Simulation summary

Zr<sub>2</sub>Mo<sub>2</sub>C<sub>3</sub> (space group P-1, triclinic) was studied in DFT (r2SCAN), where its lattice constant a equals 3.205 Å, its lattice constant b equals 5.487 Å and its lattice constant c equals 5.733 Å. Ge substituting for Se (site 1 of 4) in 6R-TaSe2 (space group R3m) (1 in 16) was studied in rVV10 (remark: doubtful: the cells may differ in a second way, such as a distortion that only some of them made, so their differences needn't come from the stated change), where its substitution energy equals 2.0 eV. Mg8Cu5AuGe2 (space group C2/m) was studied in DFT-PBEsol, where its formation energy equals -0.1 eV per atom. Within DFT (r2SCAN), the (11-20) surface of HfIrGe (space group P63mc) (10.6 Å film) (remark: doubtful: the cells may differ in a second way, such as a distortion that only some of them made, so their differences needn't come from the stated change) is found to have a work function of 4.4 eV. Zr<sub>3</sub>Ti<sub>3</sub>GaSb<sub>2</sub> (space group P-62m, hexagonal) was studied in MACE-MPA-0 (machine-learned potential), where its shear modulus (Hill average) equals 61.48 GPa, its Young's modulus (Hill average) equals 157.1 GPa, its elastic constant C11 equals 190.8 GPa, its elastic constant C12 equals 90.11 GPa, its elastic constant C13 equals 84.13 GPa and its elastic constant C33 equals 164.1 GPa. Fe incorporated on the Ag sublattice in silver aluminium sulfide (space group P3m1, trigonal) (site fraction 1/9) was studied in DFT (r2SCAN), where its computed gap between filled and empty levels equals 0.437 eV. TaVCo10Cu4 (space group Cmmm) was studied in DFT (r2SCAN) (remark: doubtful), where its formation energy equals 0.1 eV per atom. AgInBi (space group Immm, orthorhombic) was studied in DFT (r2SCAN), where its volume equals 25 Å³ per atom. Within DFT-PBEsol, Sc<sub>2</sub>SbAsO<sub>6</sub> (space group Pm, monoclinic) is found to have a volume of 14 Å³ per atom. the (010) double perovskite In<sub>2</sub>MnNiO<sub>6</sub> surface (5.3 Å slab) was studied in r²SCAN+rVV10, where its electron affinity equals 5.0 eV. the (10-10) Mg<sub>2</sub>RhAl<sub>3</sub> surface (space group P6<sub>3</sub>/mmc, hexagonal) (13.6 Å slab) was studied in vdW-DF-cx (remark: doubtful: it includes the strain energy of another functional's geometry), where its surface energy equals 1.1 J/m². Within WC, ZrPtGe (space group Pnma, orthorhombic) is found to have a density of states within about 0.4 eV of the Fermi level of 0.293 states/eV per atom. Within DFT-PBEsol, the (100) RaSr<sub>2</sub>F<sub>6</sub> surface (space group I4/mmm, tetragonal) (4.2 Å slab) is found to have an ionization energy of 6.8 eV. Within hybrid DFT (HSE06), the (010) CoCu<sub>2</sub>Al surface (space group C2/m, monoclinic) (6.7 Å slab) (remark: doubtful: it includes the strain energy of another functional's geometry) is found to have a surface energy of 1.6 J/m². Within HSE12s, W incorporated on the vanadium sublattice in Sc<sub>3</sub>VRu<sub>4</sub> (space group R-3m, rhombohedral) (site fraction 1/4) is found to have a density of states within about 0.4 eV of the Fermi level of 0.384 states/eV per atom. TaIrO4 (space group C2/m) was studied in MACE-MPA-0 (machine-learned potential), where its formation energy equals -1.9 eV per atom. Within r²SCAN+D3(BJ), Zn4B6O13 (space group I-43m) is found to have a computed widest gap near the Fermi level of 4.141 eV and a computed gap between filled and empty levels of 4.141 eV. In the lab, it shows a band gap of 5.8 eV. Within DFT-PBEsol, TiW<sub>2</sub>AlC<sub>2</sub> (space group P6<sub>3</sub>/mmc, hexagonal) is found to have a density of states within about 0.4 eV of the Fermi level of 0.418 states/eV per atom. A neutral Sr monovacancy in Sr<sub>2</sub>Pt<sub>3</sub>AgAl<sub>4</sub> (space group P-4m2, tetragonal) (30-atom supercell) was studied in rev-vdW-DF2, where its density of states within about 0.4 eV of the Fermi level equals 0.504 states/eV per atom. Within DFT (r2SCAN), Hg substituting for Zn in Mg5Zn (space group R32) (1 in 8) is found to have a lattice constant a of 5.353 Å, a lattice constant c of 15.14 Å, a mean distance from the doped site to its 12 nearest neighbours of 3.111 Å and a change in volume per atom of 0.456 %. The (110) surface of Au5Cu4Ge (space group P4/mmm) (6.6 Å film) was studied in DFT (r2SCAN) (remark: doubtful), where its density of states within about 0.2 eV of the Fermi level equals 0.321 states/eV per atom. Within DFT (r2SCAN), a neutral Hf monovacancy in HfFe<sub>4</sub>Pd (space group F-43m, cubic) (24-atom supercell) is found to have a density of states within about 0.4 eV of the Fermi level of 0.675 states/eV per atom, a spin polarisation near the Fermi level of -59.73 %, a net spin moment of the cell of 41.51 μB and a largest spin moment on one atom of 2.780 μB. Within DFT-PBEsol, the (010) surface of RuCo4Ni (space group Amm2) (6.3 Å film) is found to have a magnetic moment of 1.3 μB per atom. Within MN15-L, a neutral Ca monovacancy in CaScAu<sub>4</sub>Al<sub>2</sub> (space group R-3m, rhombohedral) (32-atom supercell) is found to have a density of states within about 0.4 eV of the Fermi level of 0.443 states/eV per atom.